Computed values

Formula; Case; Theory; Remark; Transition level above valence band of amorphous Al2O3 (+1/-2) [eV]; Transition level below conduction band of amorphous Al2O3 (+1/-2) [eV]; Transition level above valence band of amorphous SiO2 (+1/-2) [eV]; Transition level below conduction band of amorphous SiO2 (+1/-2) [eV]
interstitial O atom in the vicinity of the a-Al2O3/a-SiO2 interface; 2.0 Å inside a-Al2O3 from interface 1, Al coordination number 3 (q = +2) and 4 (q = -2); HSE06; "one site in one model; includes a wider rearrangement of the stack; the defect moves or rebonds away from this site; not converged with the cell's size; an unsure charge correction; this method missed its lab check"; 1.24; 4.20; 1.76; 5.71